Computed values

[ωB97X-D3(BJ)] gaseous TaCl4(Me-amd)⁺, doublet, cation of: tetrachloro(N,N'-dimethylacetamidinato)tantalum: highest Hirshfeld-partitioned spin population at a single Cl center = 0.03, Hirshfeld spin population on the N,N'-dimethylacetamidinato ligand = 0.95
[DD-PBE0 on HSE06 geometries] rutile GeO2 (space group P42/mnm), Ni_Ge defect, Q = -2, S = 1, pseudo-D2h symmetry: combined contribution of all germanium atoms to the net spin magnetisation = 0.02 electrons, combined contribution of all nickel atoms to the net spin magnetisation = 1.74 electrons, combined contribution of all oxygen atoms to the net spin magnetisation = 0.25 electrons
[r2SCAN on HSE06 geometries] 4H-SiC, Ga_Si–O_i center, 4H polytype, charge 0, spin 1/2, on the quasi-cubic site of Si, about Cs symmetry, nucleus: O with 1 C at 1.35 Å, 1 Si at 1.65 Å and 1 Ga at 2.01 Å, part of the defect, 1.35 Å from the atom with the most spin (remark: in a test radical the isotropic part was over 25% off the all-electron value): ¹⁷O isotropic hyperfine coupling constant = -39.0 MHz, electron–nuclear dipolar coupling constant T for ¹⁷O (A∥ = A_iso + 2T) = -16.8 MHz
[ωB97M-V/SMD//B3LYP-D4] first transition state in the aqueous cleavage of the Si-N bond of Si(OSi(OH)3)(OH)2-NHSiH3 (a cluster model of nitride with silica on it) by H2F3⁻, 3 further explicit waters, etchant at 1 mol/L, associative path; at this point: Si-F forms: Wiberg bond index of the Si–N bond to the leaving group = 0.54, IAO partial charge of the central Si = 1.89 e, IAO charge on the leaving N = -0.96 e, Wiberg index for the partially formed Si-F bond = 0.14
[HISS] zinc-blende GaAs (space group F-43m), Ir on Ga's site, net spin 2 μB at charge 0 and 3 μB at charge -1 (remark: the spin is unsure; this method missed its lab check): acceptor ionization energy (0/1-) = 0.88 eV, (0/1-) charge transition level below the CBM = 0.84 eV
[HSE] monoclinic (P21/c) Hf0.5Zr0.5O2 with Tb on 18.8% of the cation sites and compensating vacancies on 4.69% of the O sites, stress-free, one quasi-random Hf13Zr13Tb6O61 cell (remark: not checked against measurements; 4f levels left out): calculated bandgap (counting any defect levels) = 5.32 eV
[r2SCAN molecular dynamics] α-quartz SiO2(0001) with 9.7 geminal silanol groups/nm², dosed with 2.8 HF/nm², one impact of a neutral 50 eV Ar atom, incident along the normal, on a line that passes 1.49 Å from H 2.4 Å above the top and 1.65 Å from O 1.6 Å above the top, slab at 0 K, depths below the host's highest atom, negative above it (remark: one trajectory, not a mean): r(projectile–nearest atom) at t = 0.8 fs = 2.97 Å, r(projectile–nearest atom) at t = 5 fs = 2.43 Å, r(projectile–nearest atom) at t = 9.2 fs = 1.96 Å, r(projectile–nearest atom) at t = 13.4 fs = 1.69 Å, r(projectile–nearest atom) at t = 17.6 fs = 1.69 Å, r(projectile–nearest atom) at t = 22 fs = 1.64 Å
[rev-vdW-DF2] N2O on Rh(111) precovered with C5HF6O2 (hfac) at 1.3 per nm², 1.57 nm² cell, hfac: hexafluoroacetylacetonate (remark: this method missed its lab check on clean surfaces): energy of adsorption (negative = exothermic) = -0.49 eV
[rev-vdW-DF2] Mo((CH3)3CN)2(N(CH3)2)2 adsorbed on Mo(321) precovered with 1.8 (CH3)3CN per nm², surface cell area 1.67 nm² (remark: this method missed its lab check on clean surfaces; it may split as it lands): energy of adsorption (negative = exothermic) = -3.65 eV
[HSE] Al2O3-covered Si(001), O atom (bonded to 2 Si at 1.72 to 1.75 Å and 1 Al at 1.99 Å; 5.5 Å from the defect's centre; 0.1 Å into the amorphous Al2O3 from the interface) at interstitial H (charge +1; 1.5 Å into the amorphous Al2O3 from the interface) in a stack (remark: one small model of the interface): IAO atomic charge of oxygen in the electronic ground state = -0.83 e
[RPBE-D3//r2SCAN+rVV10] MeOH adsorbed on fluorinated bixbyite In2O3(111), with 10.1 F per nm², coverage 0.56 per nm², intact (remark: not checked against measurements; one of several forms of this termination): adsorption energy, defined as E(adsorbate/surface) − E(surface) − E(free adsorbate) = -1.02 eV
[LAK + Landauer transport] Ru-decorated Σ3 (112)[1-10] coherent twin boundary of bcc W, on W sites, solute coverage 2.71 atoms/nm² (remark: the same calculation in r2SCAN missed its lab check on pure metals' clean boundaries; the functionals differ widely on the added resistance; may not be converged): solute contribution to the specific grain boundary resistance = 0.18 fΩ m², resistance-area product = 1.28 fΩ m², average electron reflection coefficient = 48.4 %, Landauer conductance per unit area = 0.3776 ×10¹⁵ S/m²